First-principles data

formula & space group & method & remark & ΔE$_{mix}$ vs. F$\bar{4}$3m LiMgAs and F$\bar{4}$3m LiZnAs [meV/atom] \\
\hline
Li4MgZn3As4 & P-43m & HSE & doubtful: it includes the strain energy of another functional's geometry & 9.025 \\